{"compound": "beta-Ga2O3", "space_group": "C2/m", "system": "C on O's site next to Ti on Ga's site, charge 0, spin 1/2, on the Ga site with 6 O at a mean 2.00 Å and the O site with 3 Ga at a mean 1.87 Å, about Cs symmetry, nucleus: Ti with 1 C at 1.91 Å and 5 O at 1.92 to 2.15 Å, part of the defect, 1.91 Å from the atom with the most spin", "method": "DD-PBE0 on HSE06 geometries", "remark": "transition-metal guests' couplings missed their lab check; this charge is never the stable one; the orbital term is left out, and may be large", "⁴⁷Ti anisotropic hyperfine coupling b (A∥ = a + 2b) [MHz]": 2.66}
{"compound": "amorphous 4:1:1 indium-gallium-zinc oxide", "system": "O atom (bonded to 4 In; 3.29 Å from the defect) at interstitial H (charge -1; as a hydroxyl; nearest metals In at 2.6 Å, In at 2.7 Å, In at 2.7 Å, In at 3.0 Å and In at 3.1 Å)", "method": "r2SCAN", "remark": "such values missed their lab check; a learned potential made the glass; it may ionize in a larger cell; metals trap two of the electrons, and in HSE06 such forms are almost never as stable as charge +1; the sign means little, as η is near 1", "¹⁷O C_Q [MHz]": 2.39, "quadrupolar asymmetry parameter η_Q": 0.94}
{"compound": "*HCHO → *CH2 + *O on the Hf/N-terminated HfN(100) facet", "method": "harmonic transition-state theory on optB88-vdW//rev-vdW-DF2", "remark": "the same calculation in rev-vdW-DF2 missed its lab check on barriers", "log10 k_f(200 °C) in s⁻¹": 4.1, "log10 k_f(300 °C) in s⁻¹": 5.7, "log10 k_f(400 °C) in s⁻¹": 6.9, "common logarithm of the rate constant of the back reaction in s⁻¹ per site, at 300 °C and unit coverages": 3.1, "log10 of the reactive sticking coefficient at 300 °C": 0.0}
{"compound": "Hf(NMe2)4 adsorbed on bare InAs(110)", "system": "coverage 0.64 per nm², intact", "method": "r2SCAN+rVV10", "E_def(surface) [eV]": 0.34, "adsorbate distortion energy [eV]": 1.25, "adsorbate-surface interaction energy E_int at the adsorbed geometry [eV]": -3.51, "change in nonlocal dispersion energy on adsorption [eV]": -0.83}
{"compound": "CH3N(CH2)CH3* → CH3N(CH2)CH2* + H* on Al/Cu-terminated θ-CuAl2(101)", "method": "r2SCAN+rVV10//rev-vdW-DF2", "remark": "not checked against measurements", "reaction energy at infinite separation of the adsorbed species [eV]": 0.50}
{"compound": "reaction Ta(N(CH3)2)5(NH)* + H* → Ta(N(CH3)2)4(NH)* + HN(CH3)2* on N-terminated ε-TaN(10-11)", "method": "optB88-vdW//rev-vdW-DF2", "remark": "this method puts whole depositions too far uphill", "reaction energy at infinite separation of the adsorbed species [eV]": -1.80}
{"compound": "short-circuited RuO2(100)/Pca2_1-Hf0.5Zr0.5O2(001)/RuO2(100) heterostructure with each electrode terminated by its O plane", "system": "8 cation planes thick, ordered alloy, rutile RuO2 strained to fit the film, abrupt single-domain model, polarization counted from cubic fluorite, with 1/2 N added for each outermost cation at its top interface, polarized away from the top interface", "method": "TASK on r2SCAN+rVV10 geometries", "remark": "the same calculation in HSE06 missed its lab check; sensitive to spin", "Schottky barrier for electrons Φ_Bn (P away from the contact) [eV]": 3.94, "Schottky barrier for electrons Φ_Bn (P toward the contact) [eV]": 2.49, "p-type Schottky barrier with polarisation pointing away from the interface [eV]": 1.37, "Schottky barrier for holes Φ_Bp (P toward the contact) [eV]": 2.83}
{"compound": "H-terminated Si(100)-(2×1) (one H per dimer atom)", "system": "etch step (*Si)2(*SiH)SiH + F2(g) → (*Si)(*SiH)SiHF + *SiF (F2 breaking the Si-Si back bond; biaxially strained by -2%), 1.14 nm² surface cell", "method": "r2SCAN+rVV10", "remark": "its k-points omit Γ, so the gap may be too wide", "slab valence band maximum (VBM) including surface states, relative to vacuum, before reaction [eV]": -5.05, "energy of the lowest unoccupied state of the initial slab, referenced to vacuum [eV]": -3.39, "highest occupied orbital energy ε_HOMO of the slab relative to E_vac (post-step, any volatile product removed) [eV]": -5.36, "lowest unoccupied energy level of the slab relative to vacuum after the reaction step and removal of any gaseous product [eV]": -3.69}
{"compound": "bare TiN(100)", "system": "Cl atom (bonded to Si, and to Ti of the surface; one of 2 alike) of intact adsorbed SiMe2Cl2, coverage 0.86 per nm²", "method": "PBEsol ΔSCF on r2SCAN+rVV10 geometries", "remark": "not checked against measurements; partly dissociated, with a bond stretched by over 18%; at best metastable, as a reacted form is lower", "core-level Cl 2p3/2 binding-energy shift (relative to Cl bonded to Si in gaseous SiMe2Cl2, after adding the adsorbate-free surface's work function) [eV]": -3.68}
{"compound": "antipolar orthorhombic (Pbca) Hf0.5Zr0.5O2 with Zn on 6.25% of the cation sites and W on 6.25% of the cation sites", "system": "stress-free, one quasi-random Hf14Zr14Zn2W2O64 cell", "method": "HSE06 on r2SCAN+rVV10 geometries", "remark": "not checked against measurements", "energy relative to the polar o-phase (Pca2_1) [meV per formula unit]": -1.2}
{"compound": "the aqueous cleavage of the Si-O bond of Si(OH)3-OH by water", "system": "no further explicit waters, etchant at 1 mol/L, associative path", "method": "r2SCAN-D4/SMD//B3LYP-D4", "remark": "this method missed its lab check; the change with temperature is unreliable", "log10 of the pseudo-first-order Eyring rate constant per bond in s⁻¹ at 80 °C in pure water": -7.3, "log10 of the pseudo-first-order Eyring rate constant per bond in s⁻¹ at 160 °C in pure water": -4.6}
{"compound": "amorphous indium-gallium oxide (2:1 In:Ga)", "system": "O atom (bonded to 3 In and 1 Ga at 2.13 to 2.28 Å), sample 6, generated by quenching, no defect introduced", "method": "r2SCAN with semicore states", "remark": "such values missed their lab check; a learned potential made the glass", "¹⁷O C_Q [MHz]": 1.64}
{"compound": "polar orthorhombic (Pca21) HfO2 with La on 12.5% of the cation sites and compensating vacancies on 3.12% of the O sites, with the dopants filling adjacent cation planes in turn, normal to the polar phase's b axis", "system": "stress-free, Hf28La4O62 cell, uniform polarization reversal with oxygen crossing the cation planes, through Pbcm", "method": "r2SCAN", "remark": "the same calculation in r2SCAN+rVV10 missed its lab check; includes an atom's hop to another site; real films switch at far lower fields", "intrinsic E_c from the steepest slope of the path (forward) [MV/cm]": 19.1, "E_c,int from the path's maximum slope, backward direction [MV/cm]": 16.3}
{"compound": "hafnia", "system": "O knock-on, baddeleyite, monoclinic, a < b < c, β = 99°, PKA with 4 Hf nearest bonded neighbours, 192 atoms, 0 K, PKA [-0.2 -0.29 -1], angle to a bonded-neighbour direction 33°, impact parameter 0.9 Å relative to the O atom 2.5 Å ahead, E_R = 42.8 eV, single trajectory", "method": "r2SCAN molecular dynamics", "distance between the recoiling atom and its original site 2.48 fs into the recoil [Å]": 0.56, "distance between the recoiling atom and its original site 3.98 fs into the recoil [Å]": 0.88, "distance between the recoiling atom and its original site 5.54 fs into the recoil [Å]": 1.18, "distance between the recoiling atom and its original site 8.54 fs into the recoil [Å]": 1.64, "distance between the recoiling atom and its original site 12.63 fs into the recoil [Å]": 2.16, "distance between the recoiling atom and its original site 18.89 fs into the recoil [Å]": 2.79}
{"compound": "amorphous InGaZnO4 with an amorphous HfO2 overlayer", "system": "O atom (bonded to 1 H at 0.98 Å and 2 Hf at 2.09 to 2.31 Å; bonded to the added H; 4.1 Å into the amorphous HfO2 from the interface) at an O vacancy with added 2 H (charge +4; 5.3 Å into the amorphous HfO2 from the interface) in a stack", "method": "HSE06 ΔSCF", "remark": "atoms' shifts narrowly missed their lab check; one small model of the interface; includes a wider rearrangement of the stack; the passivant doesn't stay bonded at the defect", "O 1s chemical shift from the average binding energy in the bulk-like region of the amorphous HfO2 in the absence of the defect [eV]": 1.99}
{"compound": "the reaction SiH3Cl* → SiH2Cl* + H* on Si-terminated tetragonal MoSi2(112) precovered with 2.4 (CH3)3CN per nm²", "system": "1.65 nm² cell", "method": "rev-vdW-DF2", "remark": "this method missed its lab check on clean surfaces' barriers; the clean surface's cell may differ in width; it binds differently on the clean surface", "change in apparent activation energy relative to the clean surface, both measured from the gas phase [eV]": 0.26}
{"compound": "bare MgO(100)", "system": "surface Mg atom (bonded to 5 O, and to F of the adsorbate; 0.3 Å above the adsorbate-free surface's top heavy atom) beside reacted XeF2 (split into Xe (with no bond to the surface) and 2 × F (on Mg)), coverage 0.71 per nm²", "method": "r2SCAN ΔSCF on r2SCAN+rVV10 geometries", "remark": "its lab check passed, but had no case like this; other products may be lower", "Mg 2p3/2 binding energy shift relative to the substrate peak [eV]": 0.75, "initial-state part of BE(Mg 2p3/2) − BE(substrate Mg 2p3/2) [eV]": 0.40, "final-state component of the Mg 2p3/2 CLS (referenced to the substrate line) [eV]": 0.35}
{"compound": "zinc-blende gallium(III) arsenide", "space_group": "F-43m", "system": "arsenic-site oxygen, net magnetization 0 μB (q = +1), 1 μB (q = 0)", "method": "HSE06", "remark": "one charge is never the lowest (negative U)", "ΔQ (+1/0) [amu^½ Å]": 4.60, "maximum atomic displacement between charge states +1 and 0 [Å]": 0.51}
{"compound": "amorphous gallium-zinc oxide (2:1 Ga:Zn)", "system": "O atom (bonded to 2 Ga and 1 Zn; 3.53 Å from the defect) at interstitial H (charge +1; as a hydroxyl; nearest metals Ga at 2.3 Å, Ga at 2.4 Å, Ga at 2.6 Å, Ga at 3.3 Å and Ga at 3.3 Å)", "method": "r2SCAN", "remark": "such values missed their lab check; a learned potential made the glass", "¹⁷O C_Q [MHz]": 4.65, "quadrupolar asymmetry parameter η_Q": 0.73}
{"compound": "the reaction HCOOH* → HCO* + OH* on Ir(111) precovered with 1.9 hfac per nm²", "system": "1.61 nm² cell, hfac: hexafluoroacetylacetonate", "method": "harmonic transition-state theory on rev-vdW-DF2", "remark": "this method missed its lab check on clean surfaces' barriers; any barrier to entering the layer is left out", "log10 of the unblocked reaction probability per gas-surface encounter at 300 °C (no blocking by the layer)": -2.7}
{"compound": "an O vacancy with added S near the interface of Al2O3 on GaN(0001)", "system": "0.8 Å into the amorphous Al2O3 from interface 1, the Ga face, (0001), of GaN against Al2O3", "method": "HISS", "remark": "one site in one model; includes a wider rearrangement of the stack; the same calculation in HSE06 missed its lab check", "thermodynamic charge transition level ε(+2/0) referenced to the GaN valence band maximum [eV]": 1.09}
{"compound": "H_i in a-In-Ga-Sn-O (In:Ga:Sn = 4:1:1)", "method": "HSE06", "remark": "a learned potential made the glass; not checked against measurements; leaves out levels buried in the valence band; some of its traps are shallow in r2SCAN, and may ionise in a larger cell", "SD of the filled KS defect eigenvalue over sites, q = -1, OH plus trapped electron pair [eV]": 0.49}
{"compound": "a shorted capacitor of polar (Pca21) Hf0.5Zr0.5O2 (001) on Ti-ended TiN(111) and under Ta(110)", "system": "8 cation planes thick, ordered alloy, rock-salt TiN and bcc Ta strained to fit the film, abrupt single-domain model, polarization counted from cubic fluorite, polarized away from the top interface, at the interface that the polarization points toward", "method": "r2SCAN+rVV10", "remark": "not checked against measurements; the film became distorted at an interface; the film reconstructed here", "density of atomic contacts across the interface between film-side O and electrode-side Ti [per nm²]": 22.7, "shortest O(film)–Ti(electrode) distance [Å]": 2.09, "mean contact distance d(O_film–Ti_electrode) [Å]": 2.18, "density of atomic contacts across the interface between film-side Hf and electrode-side Ti [per nm²]": 12.6, "shortest Hf(film)–Ti(electrode) distance [Å]": 2.87, "mean contact distance d(Hf_film–Ti_electrode) [Å]": 3.27}
{"compound": "4H-silicon carbide", "system": "defect pair of silicon-site gallium and a vacant silicon site, hk configuration on Si sites, total magnetic moment 3 μ_B for q = -2 and 2 μ_B for q = -3", "method": "r2SCAN", "remark": "the spin is unsure; the pair isn't bound at some charges; this method missed its lab check", "trap level E_t − E_v (2-/3-) [eV]": 2.28, "trap depth E_c − E_t (2-/3-) [eV]": 0.33}